Formula, Space group, System, Functional, Remark, Relative energy (reference: run with ferromagnetic initial moments) [meV per Co atom]
tetragonal Br5CoCs3, I4/mcm, no spin, PBEsol+U, doubtful: it includes the strain energy of another functional's geometry, 2931
monoclinic Ba3Co4O12Sr, Pm, spins alternating (001) planes, DFT-PBE, doubtful: it includes the strain energy of another functional's geometry, -1.34
orthorhombic Ag2AuCo, Pmm2, spins alternating (001) planes, DFT (LDA), doubtful: it includes the strain energy of another functional's geometry, 8.86
rhombohedral Co8NbTa3, R3m, no spin, RPBE, doubtful: it includes the strain energy of another functional's geometry, 5.97